DFT results

Formula & System & Functional & Remark & Result \\
\hline
bare W(110) & reaction [C4H9S]* + HfI4 → I* + [C4H9S]HfI3 at a full inhibitor layer of butanethiol (bound by BuSH → C4H9S* + ½ H2; 6.1 per nm²), less one molecule per cell,, 1.48 nm² cell & r2SCAN+rVV10 & the reference layer relaxed to a lower form & TS bond length of the reacting Hf–S pair 2.87 Å; TS bond length of the reacting Hf–I pair 3.19 Å; TS bond length of the reacting I–W pair 2.95 Å \\
(2×1)-reconstructed Si(100) with each dimer capped by one NH2 and one H (NH2 groups all on the same side of the row) & reaction [C4H9S]* + Hf(NMe2)4 → NMe2* + [C4H9S]Hf(NMe2)3 (Hf(NMe2)4 = tetrakis(dimethylamido)hafnium) at a full inhibitor layer of butanethiol (bound by BuSH + NH2* → C4H9S* + NH3; 3.4 per nm²), surface cell area 1.18 nm² & r2SCAN+rVV10 & - & TS bond length of the reacting Hf–S pair 2.62 Å; TS bond length of the reacting N–Si pair 1.88 Å; TS bond length of the reacting Hf–N pair 2.86 Å; TS bond length of the reacting S–Si pair 2.97 Å \\
clean (0001) facet of Ru & reaction [C2H5S]* + Hf(NMe2)4 → NMe2* + [C2H5S]Hf(NMe2)3 (Hf(NMe2)4 = tetrakis(dimethylamido)hafnium) at a full inhibitor layer of diethyl disulfide (bound by Et2S2 → 2 C2H5S*; 2.5 per nm²), less one molecule per cell,, surface cell area 1.57 nm² & r2SCAN+rVV10 & an unconfirmed saddle & TS bond length of the reacting Hf–S pair 2.63 Å; TS bond length of the reacting Hf–N pair 2.89 Å; TS bond length of the reacting N–Ru pair 2.17 Å \\